First-principles data

r²SCAN+rVV10 run on a rearranged form of amorphous Si3N4 with NH2 and NH, after adsorbing 3.4 HCl per nm², 1.16 nm² cell (remark: a rebuilt layer, which a real surface needn't reach; from a provisional projection; one patch of a glass that a learned potential made) finished: mean pre-modification ICOHP of the unbroken back bonds to Si for a lifted surface N atom that binds 1 added H = -7.52 eV, mean post-modification ICOHP of the unbroken back bonds to silicon for a lifted surface nitrogen atom bonded to 1 of the added hydrogen atoms = -8.70 eV
r²SCAN+rVV10 run on Si(110) with a full top-site H termination (one H per top Si atom) after adsorbing 6.4 H per nm², 1.25 nm² slab cell (remark: a rebuilt layer, which a real surface needn't reach; from a provisional projection) finished: ICOHP prior to modification, averaged over the intact Si–Si back bonds of a lifted surface Si that ends up bound to 3 added H = -5.58 eV, avg. ICOHP, intact back bonds to Si (modified surface, lifted surface Si bonded to 3 added H) = -5.54 eV